Computed values

Calculations on ZnAgSrGe2 (I-4m2) with PBEsol yield a bulk modulus of 68 GPa.